Relaxed structures from a DFT study of these cases:
- an N vacancy with added S near the interface of Al2O3 on GaN(0001)
- an N vacancy near the interface of Al2O3 on GaN(0001)

They can include metastable forms and reference structures, such as a clean host or a free molecule. Learned potentials proposed many of the starting structures, and made any amorphous part.

A periodic cell (Al52Ga75H4N74O79S, charge -1), relaxed in HSE06:
285
Lattice="11.4785 0 0 -0.4415 11.47 0 -0.3313 -0.3754 23.6772" pbc="T T T"
N 7.864 5.498 0.015
N 0.796 10.089 0.016
N 8.743 2.459 0.093
N 2.528 4.006 0.056
N 10.958 4.786 0.11
N 4.753 6.268 0.149
N 6.965 8.557 0.132
N 6.543 0.175 0.211
N 0.339 1.69 0.167
N 1.688 7.064 0.235
N 3.911 9.366 0.172
N 10.049 7.837 0.269
N 9.16 10.893 0.261
Ga 5.163 1.486 0.658
Ga 2.16 2.194 0.684
Ga 7.357 3.74 0.66
Ga 4.315 4.469 0.73
Ga 2.548 10.63 0.726
Ga 8.302 0.733 0.836
Ga 10.478 3.007 0.755
Ga 1.23 5.245 0.787
Ga 9.578 6.007 0.783
Ga 6.56 6.753 0.757
Ga 3.484 7.574 0.805
Ga 0.346 8.359 0.818
Ga 5.674 9.833 0.813
Ga 10.97 11.342 0.781
Ga 8.688 9.089 0.867
N 5.188 1.447 2.642
N 2.114 2.202 2.648
N 10.501 2.973 2.699
N 7.395 3.734 2.653
N 4.312 4.491 2.685
N 1.23 5.266 2.726
N 9.61 6.02 2.727
N 6.536 6.791 2.711
N 3.442 7.566 2.739
N 5.653 9.861 2.744
N 2.542 10.627 2.683
N 10.953 11.38 2.718
N 8.289 0.696 2.758
N 0.354 8.335 2.751
N 8.722 9.097 2.785
Ga 3.436 0.94 3.326
Ga 0.355 1.702 3.342
Ga 5.642 3.218 3.319
Ga 2.556 3.974 3.334
Ga 7.842 5.501 3.348
Ga 4.77 6.271 3.335
Ga 3.873 9.366 3.349
Ga 6.509 0.191 3.354
Ga 8.725 2.488 3.355
Ga 10.937 4.751 3.36
Ga 1.675 7.048 3.375
Ga 10.053 7.806 3.367
Ga 6.958 8.572 3.392
Ga 0.797 10.122 3.377
Ga 9.179 10.888 3.384
N 6.519 0.186 5.303
N 3.429 0.933 5.286
N 0.347 1.696 5.3
N 8.734 2.471 5.311
N 5.645 3.225 5.281
N 2.552 3.974 5.291
N 10.932 4.747 5.311
N 7.853 5.517 5.302
N 4.773 6.282 5.288
N 1.666 7.045 5.334
N 10.049 7.809 5.315
N 6.965 8.59 5.335
N 3.873 9.367 5.299
N 0.784 10.119 5.319
N 9.182 10.882 5.332
Ga 5.187 1.45 5.938
Ga 7.405 3.739 5.944
Ga 4.318 4.498 5.915
Ga 1.22 5.233 5.924
Ga 6.539 6.797 5.94
Ga 3.462 7.573 5.895
Ga 0.323 8.341 5.931
Ga 5.639 9.878 5.947
Ga 11.385 -0.077 5.977
Ga 8.287 0.684 5.952
Ga 2.106 2.195 5.954
Ga 10.502 2.961 5.958
Ga 9.613 6.026 5.955
Ga 8.741 9.096 5.966
Ga 2.544 10.629 5.957
N -0.085 -0.092 7.939
N 8.284 0.673 7.911
N 5.17 1.456 7.892
N 2.095 2.192 7.923
N 10.506 2.952 7.923
N 7.406 3.746 7.902
N 4.312 4.516 7.871
N 1.211 5.229 7.904
N 9.615 6.03 7.918
N 6.549 6.82 7.892
N 3.46 7.582 7.855
N 0.323 8.333 7.894
N 8.76 9.096 7.925
N 5.634 9.894 7.901
N 2.526 10.62 7.917
Ga 1.675 7.048 8.275
Ga 8.729 2.454 8.526
Ga 5.63 3.235 8.506
Ga 2.571 3.967 8.522
Ga 4.783 6.3 8.475
Ga 6.974 8.626 8.51
Ga 3.871 9.372 8.518
Ga 6.507 0.216 8.555
Ga 3.421 0.924 8.568
Ga 0.34 1.676 8.606
Ga 10.9 4.739 8.56
Ga 7.85 5.53 8.551
Ga 10.059 7.798 8.59
Ga 0.778 10.09 8.601
Ga 9.185 10.886 8.573
N 5.622 3.257 10.447
N 4.848 6.312 10.414
N 6.476 0.289 10.521
N 3.408 0.897 10.535
N 8.717 2.451 10.471
N 2.628 3.915 10.502
N 7.838 5.524 10.527
N 6.964 8.683 10.456
N 3.89 9.423 10.472
N 9.198 10.897 10.534
N 0.325 1.646 10.617
N 10.829 4.706 10.556
S 1.693 7.048 10.613
N 10.017 7.777 10.567
N 0.775 10.063 10.584
Ga 7.386 3.718 11.05
Ga 4.381 4.563 11.084
Ga 1.151 4.925 11.074
Ga 6.579 6.868 11.077
Ga 8.722 9.137 11.11
Ga 5.653 9.98 11.079
Ga 8.268 0.688 11.174
Ga 5.116 1.542 11.193
Ga 2.119 2.15 11.177
Ga 10.431 2.897 11.153
Ga 3.784 7.68 11.157
Ga 2.53 10.604 11.212
Ga -0.096 -0.154 11.298
Ga 9.538 6.019 11.301
Ga 0.109 8.457 11.446
H 8.304 0.645 12.716
O 6.611 7.399 12.849
O 7.295 3.353 12.88
O 4.785 4.815 12.93
O 1.076 4.943 12.898
O 9.08 8.968 12.945
O 5.336 10.007 12.9
O 4.673 2.021 12.985
O 1.828 2.378 13.015
O 3.942 7.546 12.954
O 10.383 2.96 13.11
O -0.239 10.638 13.088
O 2.556 10.801 13.103
O 9.036 6.136 13.175
O 0.182 7.833 13.261
Al 8.16 7.673 13.689
Al 5.604 3.344 13.764
Al 0.527 3.47 13.81
Al 5.345 8.404 13.85
Al 8.707 2.901 13.902
Al 4.055 6.082 13.951
Al 0.819 6.328 13.968
Al 4.148 10.878 13.975
Al 10.553 9.193 14.152
Al 1.128 11.115 14.305
Al 2.956 2.356 14.414
O 8.649 1.33 14.768
O 2.434 6.204 14.753
O -0.301 5.233 14.882
O 6.978 8.622 14.878
O 5.539 0.488 14.997
O 4.14 3.616 15.007
Al 9.339 5.737 14.951
O 4.285 9.424 15.011
O 0.419 0.777 15.145
O 5.101 6.86 15.102
O 9.622 7.645 15.142
O 3.079 0.715 15.199
O 6.657 2.98 15.233
O 8.955 4.023 15.192
O 9.44 10.263 15.249
O 1.434 3.092 15.328
O 0.697 9.625 15.264
Al 10.152 0.519 15.368
Al 7.023 1.175 15.594
O 7.532 5.947 15.704
Al 7.965 9.643 15.965
Al 6.51 7.325 16.161
Al 7.455 4.221 16.308
Al 4.505 0.843 16.502
Al 2.434 6.502 16.502
Al 0.674 1.982 16.611
O 7.242 11.091 16.558
Al 4.337 3.957 16.737
Al -0.151 5.105 16.67
Al 4.082 9.163 16.695
O 10.361 1.477 16.818
O 2.604 8.22 16.846
O 0.752 6.555 16.888
Al 0.968 9.055 16.903
O 9.73 5.837 16.981
Al 9.601 7.617 17.061
O 7.958 8.287 17.114
O 6.153 1.439 17.205
O 3.822 2.361 17.293
O 5.917 4.509 17.386
O 3.221 5.218 17.412
O 5.336 8.061 17.375
O 0.052 3.575 17.488
O 10.754 8.905 17.455
O 3.989 10.763 17.471
O 8.518 3.821 17.777
Al 9.572 2.46 18.011
Al 7.149 0.368 18.076
O 1.512 1.382 18.106
O 1.551 9.842 18.469
O 8.512 1.184 18.728
Al 9.063 5.356 18.707
Al 3.321 2.323 18.989
O 9.692 7.223 19.016
Al 5.071 7.682 19.086
Al 10.276 9.316 19.139
Al 1.539 -0.026 19.195
Al 5.893 4.64 19.216
O 2.148 3.675 19.347
O 5.915 10.802 19.254
O -0.626 11.028 19.313
Al 0.325 3.474 19.367
O 10.727 4.969 19.413
Al 2.93 5.322 19.372
O 4.647 6.014 19.413
O 3.747 8.821 19.416
O 8.684 10.133 19.35
Al 4.098 10.659 19.367
O 10.572 2.208 19.48
O 1.677 6.646 19.452
O 3.397 0.6 19.592
Al 9.868 0.512 19.671
O 4.814 3.272 19.673
O 7.54 5.209 19.701
Al 1.946 8.449 19.65
Al -0.193 6.668 19.813
O 6.504 8.103 19.937
Al 7.12 9.692 19.863
O 0.121 8.498 20.078
O 1.588 -0.287 21.12
O 6.742 2.105 21.319
O 0.539 3.634 21.288
O 3.05 5.137 21.288
O 3.981 10.623 21.311
O 9.319 0.637 21.393
O 3.4 2.283 21.524
O 5.809 4.78 21.504
O 10.777 6.312 21.541
O 2.046 8.652 21.461
Al 5.246 2.943 21.559
O 8.971 3.861 21.563
O 7.246 9.762 21.626
Al 3.164 0.456 21.67
Al 7.608 5.134 21.652
O 8.023 6.924 21.711
O 4.83 7.644 21.719
O 10.026 9.266 21.709
Al 2.237 3.644 21.85
Al 0.483 9.594 21.76
Al 8.348 2.142 21.892
Al 10.612 4.517 21.916
Al 6.636 8.072 21.884
Al 4.481 5.898 21.972
Al 3.668 9.007 22.003
Al 9.63 7.528 22.125
Al 8.769 10.484 22.126
H -0.015 1.294 22.825
H 6.248 -0.232 22.869
H 1.355 6.716 22.894
N 3.097 0.513 23.629
N 5.262 2.867 23.621

A periodic cell (Al52Ga75H4N74O79S, net moment 1 μB), relaxed in HSE06:
285
Lattice="11.4785 0 0 -0.4415 11.47 0 -0.3313 -0.3754 23.6772" pbc="T T T"
N 7.863 5.498 0.033
N 0.795 10.089 0.033
N 8.743 2.459 0.109
N 2.528 4.006 0.072
N 10.958 4.786 0.124
N 6.965 8.556 0.147
N 6.542 0.175 0.227
N 0.339 1.689 0.184
N 4.751 6.268 0.165
N 3.909 9.366 0.186
N 1.687 7.064 0.251
N 10.048 7.835 0.286
N 9.158 10.892 0.277
Ga 5.163 1.485 0.669
Ga 2.16 2.195 0.696
Ga 7.357 3.74 0.671
Ga 4.314 4.47 0.742
Ga 2.547 10.63 0.736
Ga 8.302 0.733 0.847
Ga 10.478 3.008 0.766
Ga 1.229 5.245 0.798
Ga 9.578 6.006 0.795
Ga 6.559 6.753 0.767
Ga 3.484 7.575 0.816
Ga 0.345 8.358 0.83
Ga 5.673 9.832 0.823
Ga 10.968 11.341 0.792
Ga 8.687 9.088 0.878
N 5.189 1.446 2.657
N 2.115 2.202 2.663
N 10.504 2.973 2.714
N 7.398 3.733 2.668
N 4.313 4.491 2.701
N 1.232 5.265 2.74
N 9.613 6.019 2.741
N 6.537 6.791 2.724
N 2.544 10.628 2.697
N 10.955 11.38 2.732
N 8.291 0.695 2.772
N 3.442 7.566 2.754
N 0.356 8.335 2.766
N 8.724 9.096 2.799
N 5.654 9.86 2.756
Ga 3.437 0.939 3.335
Ga 5.644 3.218 3.328
Ga 2.557 3.974 3.344
Ga 4.772 6.271 3.343
Ga 6.512 0.191 3.362
Ga 0.356 1.701 3.352
Ga 8.728 2.488 3.364
Ga 10.939 4.751 3.371
Ga 7.844 5.501 3.356
Ga 1.677 7.047 3.385
Ga 10.055 7.806 3.375
Ga 6.96 8.572 3.4
Ga 3.874 9.367 3.357
Ga 0.799 10.122 3.387
Ga 9.182 10.888 3.393
N 6.522 0.187 5.312
N 3.43 0.934 5.298
N 0.351 1.696 5.311
N 8.74 2.471 5.321
N 5.648 3.226 5.291
N 2.554 3.974 5.303
N 10.936 4.747 5.324
N 7.857 5.518 5.311
N 4.776 6.284 5.298
N 1.67 7.045 5.347
N 10.054 7.809 5.326
N 6.969 8.59 5.344
N 3.876 9.368 5.309
N 0.787 10.119 5.331
N 9.187 10.883 5.342
Ga 5.19 1.45 5.944
Ga 7.41 3.74 5.947
Ga 4.321 4.499 5.92
Ga 1.224 5.233 5.934
Ga 6.543 6.797 5.945
Ga 3.466 7.574 5.902
Ga 0.327 8.342 5.939
Ga 11.39 -0.077 5.987
Ga 8.292 0.684 5.956
Ga 2.109 2.195 5.964
Ga 10.507 2.961 5.967
Ga 9.617 6.027 5.962
Ga 8.745 9.096 5.972
Ga 5.643 9.877 5.951
Ga 2.548 10.63 5.966
N -0.076 -0.091 7.95
N 8.294 0.673 7.913
N 5.175 1.455 7.896
N 2.1 2.193 7.931
N 10.516 2.952 7.933
N 7.415 3.747 7.903
N 4.316 4.518 7.875
N 1.217 5.229 7.915
N 9.621 6.031 7.924
N 6.556 6.819 7.896
N 3.465 7.582 7.862
N 0.33 8.334 7.902
N 8.768 9.096 7.93
N 5.64 9.891 7.904
N 2.532 10.622 7.925
Ga 1.681 7.049 8.284
Ga 8.736 2.455 8.53
Ga 5.638 3.237 8.504
Ga 2.579 3.966 8.531
Ga 4.79 6.3 8.481
Ga 6.981 8.624 8.513
Ga 3.877 9.374 8.524
Ga 6.516 0.214 8.55
Ga 3.426 0.926 8.577
Ga 0.349 1.675 8.62
Ga 10.904 4.741 8.566
Ga 7.857 5.53 8.554
Ga 10.066 7.799 8.596
Ga 0.786 10.09 8.611
Ga 9.193 10.887 8.578
N 5.632 3.263 10.435
N 4.856 6.311 10.417
N 6.493 0.283 10.507
N 3.413 0.903 10.54
N 8.724 2.454 10.471
N 2.63 3.917 10.51
N 7.848 5.525 10.526
N 6.974 8.681 10.456
N 3.897 9.426 10.476
N 9.209 10.899 10.537
N 0.339 1.653 10.632
N 10.838 4.708 10.557
S 1.7 7.055 10.615
N 10.026 7.779 10.57
N 0.784 10.066 10.592
Ga 7.391 3.72 11.053
Ga 4.389 4.559 11.088
Ga 1.159 4.935 11.08
Ga 6.589 6.866 11.082
Ga 8.728 9.139 11.115
Ga 5.665 9.979 11.076
Ga 8.276 0.691 11.175
Ga 5.141 1.538 11.176
Ga 2.136 2.156 11.213
Ga 10.436 2.9 11.159
Ga 3.794 7.682 11.158
Ga 2.539 10.61 11.222
Ga -0.088 -0.15 11.306
Ga 9.546 6.021 11.303
Ga 0.116 8.461 11.453
H 8.315 0.65 12.716
O 6.627 7.396 12.85
O 4.75 1.974 12.948
O 7.301 3.368 12.879
O 4.769 4.797 12.934
O 1.067 4.965 12.897
O 9.092 8.969 12.945
O 5.354 10.004 12.896
O 1.827 2.414 13.049
O 3.955 7.544 12.951
O 10.372 2.972 13.104
O -0.231 10.651 13.09
O 2.565 10.815 13.113
O 9.054 6.134 13.17
O 0.19 7.846 13.263
Al 8.175 7.673 13.697
Al 5.595 3.317 13.758
Al 0.49 3.515 13.831
Al 8.696 2.898 13.906
Al 5.357 8.398 13.854
Al 4.058 6.081 13.951
Al 0.82 6.341 13.98
Al 4.171 10.876 13.961
Al 10.558 9.205 14.16
Al 1.13 11.133 14.324
Al 2.868 2.383 14.511
O 8.634 1.325 14.769
O 2.439 6.205 14.753
O -0.301 5.217 14.874
O 6.984 8.619 14.88
O 5.514 0.489 15.014
O 4.123 3.591 15.013
Al 9.337 5.729 14.956
O 4.292 9.423 15.005
O 0.397 0.79 15.15
O 5.107 6.856 15.1
O 9.627 7.638 15.14
O 3.032 0.735 15.234
O 6.651 2.978 15.231
O 8.957 4.015 15.198
O 0.694 9.639 15.272
O 9.435 10.261 15.252
Al 10.132 0.519 15.38
O 1.38 3.119 15.365
Al 7.007 1.173 15.602
O 7.535 5.944 15.696
Al 7.961 9.642 15.975
Al 6.514 7.321 16.165
Al 7.453 4.218 16.31
Al 4.486 0.842 16.515
Al 2.434 6.501 16.507
Al 0.638 1.972 16.64
O 7.234 11.091 16.566
Al 4.337 3.955 16.744
Al -0.152 5.086 16.671
Al 4.081 9.161 16.69
O 10.335 1.464 16.838
O 2.597 8.223 16.844
O 0.752 6.534 16.877
Al 0.972 9.073 16.913
O 9.732 5.829 16.98
Al 9.607 7.61 17.064
O 7.961 8.279 17.115
O 6.14 1.439 17.212
O 3.809 2.364 17.305
O 5.916 4.511 17.387
O 3.222 5.216 17.415
O 5.333 8.058 17.376
O 0.02 3.564 17.513
O 10.759 8.9 17.46
O 3.977 10.757 17.475
O 8.508 3.822 17.785
Al 9.558 2.46 18.032
Al 7.138 0.369 18.086
O 1.495 1.379 18.12
O 1.549 9.844 18.485
O 8.497 1.182 18.749
Al 9.06 5.354 18.715
Al 3.321 2.327 19.005
O 9.691 7.215 19.017
Al 5.067 7.681 19.089
Al 10.273 9.314 19.143
Al 1.532 -0.025 19.212
Al 5.891 4.641 19.218
O 5.904 10.797 19.26
O -0.633 11.025 19.327
Al 0.315 3.467 19.387
O 2.141 3.675 19.359
O 10.717 4.963 19.439
Al 2.925 5.323 19.381
O 4.644 6.012 19.422
O 3.74 8.816 19.429
O 8.68 10.126 19.364
Al 4.088 10.654 19.373
O 10.559 2.203 19.501
O 1.669 6.644 19.457
O 3.39 0.602 19.603
Al 9.858 0.506 19.685
O 4.814 3.274 19.683
O 7.535 5.207 19.713
Al 1.939 8.446 19.663
Al -0.199 6.666 19.826
O 6.497 8.102 19.948
Al 7.112 9.692 19.875
O 0.112 8.497 20.09
O 1.584 -0.286 21.137
O 6.737 2.102 21.342
O 0.536 3.629 21.307
O 3.046 5.139 21.301
O 3.974 10.622 21.323
O 9.315 0.634 21.411
O 3.401 2.285 21.539
O 5.805 4.779 21.526
O 2.039 8.649 21.475
Al 5.244 2.946 21.57
O 8.966 3.86 21.582
O 10.776 6.313 21.557
O 7.241 9.761 21.64
Al 3.162 0.456 21.68
Al 7.604 5.132 21.661
O 8.02 6.923 21.727
O 4.827 7.644 21.737
O 10.024 9.264 21.733
Al 0.478 9.593 21.771
Al 8.346 2.139 21.904
Al 2.235 3.645 21.862
Al 10.609 4.517 21.924
Al 6.632 8.071 21.894
Al 4.478 5.898 21.984
Al 3.663 9.005 22.012
Al 9.627 7.527 22.141
Al 8.764 10.48 22.139
H -0.015 1.294 22.843
H 6.248 -0.232 22.886
H 1.353 6.716 22.911
N 3.096 0.514 23.645
N 5.262 2.867 23.642
